{"compound": "Ti2CSi", "space_group": "Pmn21", "system": "(100) surface, 6.0 Å film", "method": "GGA-PBE", "DOS within ~0.2 eV of EF [states/eV per atom]": 0.414}
{"compound": "ordered Mg0.5Cd0.25Zn0.25O", "space_group": "No. 156", "system": "chlorine dopant on an oxygen site (next to 1 Mg and 3 Zn), doped with 25% chlorine", "method": "PBE+D3", "remark": "doubtful", "total spin moment ms of the cell [μ_B]": 0.002, "maximum spin magnetic moment on a single atom [μ_B]": 0.000}
{"compound": "TaSSe", "space_group": "P63mc", "system": "sheet, 2 layers", "method": "optB86b-vdW", "DOS within ~0.2 eV of EF [states/eV per atom]": 0.780}
{"compound": "In3GaTeSe3", "space_group": "P3m1", "method": "HSE06+D3(BJ)", "calculated band gap [eV]": 0.73}